Within r2SCAN+rVV10//rev-vdW-DF2, the surface reaction SiH2F2_ads → SiHF2_ads + H_ads on single-crystal Mo(111) (remark: the same calculation in rev-vdW-DF2 missed its lab check; it probably has a faster way to split) is found to have an activation barrier from the adsorbed reactant of 0.08 eV and an energy of the transition state relative to the gas-phase reactant of -1.65 eV.
Within optB88-vdW//rev-vdW-DF2, CH2C(C)O(ads) → CH2CO(ads) + C(ads) on Ru(10-15) (remark: the same calculation in rev-vdW-DF2 missed its lab check) is found to have an activation barrier from the adsorbed reactant of 1.48 eV.